Calculated properties

Calculations on P4/mmm NbRu(101) on Pm-3m RbCaF3(110), fit 4 with r2SCAN+rVV10 with HSE06 band edges (remark: this method failed a lab check: a barrier's change between two metals on one substrate) yield an electron barrier of 2.26 eV and a hole barrier of 6.46 eV.
Calculations on a Ni2Si (001) contact to Sr2Ge (100) with r2SCAN+rVV10 with HSE06 band edges (remark: this method failed a lab check: a barrier's change between two metals on one substrate) yield an electron barrier of 0.369 eV and a hole barrier of 0.414 eV.
Calculations on Pnma SrRuO3(010) on Pnma SrHfO3(010) with r2SCAN+rVV10 with HSE06 band edges (remark: this method failed a lab check: a barrier's change between two metals on one substrate) yield an electron barrier of 2.91 eV and a hole barrier of 2.83 eV.
With r2SCAN+rVV10 with HSE06 band edges, we obtain for an Au (100) contact to BaS (100) (remark: this method failed a lab check: a barrier's change between two metals on one substrate) an electron barrier of 1.03 eV and a hole barrier of 2.03 eV.
Calculations on WSi2N4 monolayer contacted by Fe (110) with r2SCAN+rVV10 with HSE06 band edges (remark: this method failed a lab check: a barrier's change between two contacts, against spectra) yield an electron barrier of 0.936 eV and a hole barrier of 1.76 eV.
With r2SCAN+rVV10 with HSE06 band edges, we obtain for a ThGe (100) contact to CdZnTe2 (100) [zincblende (110)] (remark: this method failed a lab check: a barrier's change between two metals on one substrate) an electron barrier of 0.830 eV and a hole barrier of 0.699 eV.
With r2SCAN+rVV10 with HSE06 band edges, we obtain for a Pd (110) contact to Gd2O3 (110) (remark: this method failed a lab check: a barrier's change between two metals on one substrate; 4f levels left out) an electron barrier of 2.49 eV and a hole barrier of 2.90 eV.
Calculations on a PdGe (101) contact to SrCuAs (11-20) with r2SCAN+rVV10 with HSE06 band edges (remark: this method failed a lab check: a barrier's change between two metals on one substrate) yield an electron barrier of 0.584 eV and a hole barrier of -0.0597 eV.